According to r2SCAN+rVV10 and r2SCAN, tin(II) phosphite (space group Cc) has an αe of 5.25, an e⁻ polaron binding energy of 251 meV, a hole–LO-phonon Fröhlich coupling αh of 4.39, a hole polaron binding energy of 212 meV and a ⟨ħω_LO⟩ of 44 meV. According to r²SCAN, InPtY (space group P-62m) has a high-frequency edge of the phonon DOS of 185 cm^-1, a centroid of the phonon DOS of 113 cm^-1, a Debye temperature θD from the average phonon frequency of 216 K, a maximum phonon gap width Δω_max of 0 cm^-1, a zero-point energy (ZPE) of 20.9 meV/atom and a constant-volume specific heat capacity at 298 K of 0.183 J g⁻¹ K⁻¹. At the r2SCAN+U level, SrNiTeO6 (space group P312) (at 300 K) shows a lattice thermal conductivity along the a axis of 13 W m-1 K-1, a b-axis lattice thermal conductivity of 13 W m-1 K-1 and a phonon thermal conductivity parallel to c of 6.0 W m-1 K-1. According to r2SCAN with spin–orbit coupling, holes in SrBiO3 (space group R-3c) (remark: The undoped crystal's own electrons and holes change the coefficient by 10 μV/K or more up to 10²¹ per cm³ at 300 K, up to 10²¹ at 600 K and up to 10²¹ at 900 K, and the second set's often at heavier doping and lower temperature too. Those values hang on the overlap, and on giving electrons and holes the same relaxation time. r2SCAN can close a real gap. HSE06 gives these bands no gap) has a thermoelectric power at 600 K and a carrier density of 1e+18 cm⁻³ of 7 μV K⁻¹, a thermoelectric power at 600 K and a carrier density of 1e+19 cm⁻³ of 7 μV K⁻¹, a thermoelectric power at 600 K and a carrier density of 1e+20 cm⁻³ of 7 μV K⁻¹ and a thermoelectric power at 600 K and a carrier density of 1e+21 cm⁻³ of 5 μV K⁻¹.